Computed values

1. amorphous SiO2 with 4.1 F/nm², etch step (*O)SiF3 + F(g) → *O• + SiF4(g) (F• breaking the last Si-O back bond, from the Si side; once the site has reacted with 1 HF), at a site where one Si atom starts bonded to F at 1.56, F at 1.56, F at 1.57, O at 1.60 Å, 1.45 nm² cell: rev-vdW-DF2//r²SCAN+rVV10 (remark: not checked against measurements; one patch of a glass that a learned potential made; one site of one small amorphous model; the surface is metastable, as it has a lower form) pre-reaction adsorption energy, negative for a bound state -0.46 eV, net reaction energy including product desorption, relative to the separated reactants -0.98 eV, reaction energy from the separated reactants to the adsorbed products, before desorption -1.13 eV, E_des of the gaseous product 0.15 eV